Calculated properties

- HfS₂, nanosheet: GGA-PBE nearest-neighbor distance averaged over all atoms 2.552 Å, thickness between the outermost atoms 2.890 Å, unit-cell edge length a 3.643 Å, ⟨dNN⟩ (Hf site, 6-fold coordination) 2.552 Å
- In₃PAs₂ (space group I4̄m2): LDA minimum optical phonon frequency ω_min at the Γ point (imaginary modes negative) 51.51 cm⁻¹
- Cu₂AlGaS₄ (space group I4̄), (001)-plane biaxial strain: -3%, cell clamped out of plane: GGA-PBE electron effective mass 0.20 m0
- ordered In₁.₅Al₀.₅O₃ (space group R32), R3 atomic arrangement with 38% mixed pairs: MACE-MPA-0 (machine-learned potential) bulk modulus K 170 GPa